Computed values

Calculations on SnCdSe2 [R-3m] with GGA-PBEsol yield a formation energy per atom of -0.5 eV atom⁻¹.
With r²SCAN, we obtain for titanium(III) phosphide (TiP) [P6_3/mmc] (remark: doubtful) a mean Fermi speed of 3.554 10⁵ m/s.
Calculations on ScAl2Rh [P4/mmm] with GGA-PBEsol (remark: doubtful: the cell and its end members may not have kept one structure) yield an excess enthalpy over a mechanical mixture of Pm-3m ScRh3 and Pm-3m ScAl3 of -137.6 meV atom⁻¹.
Calculations on rock-salt columbium carbide [Fm-3m] with GGA-PBEsol yield a density of states within about 0.2 eV of the Fermi energy of 0.361 states/eV per atom, a mean Fermi speed of 8.190 10⁵ m/s, an intraband plasma frequency ωp (isotropic average) of 7.569 eV and a direction-averaged resistivity scaling figure of merit (ρ0λ) of 7.098 10⁻¹⁶ Ω m².